First-principles data

CdMgS₂ in Pna2₁, orthorhombic was studied in r2SCAN shifted to the HSE06 gap, where its refractive index at 589 nm (along a) equals 2.19, its refractive index at 589 nm (along b) equals 2.20 and its refractive index at 589 nm (along c) equals 2.21.